DFT results

- monoclinic HfO2, N_i-Sn_Hf pair, charge -1, at a 3-fold site of O, C1 symmetry: HSE06 at r2SCAN's lattice d(N–O) at the defect 1.430 Å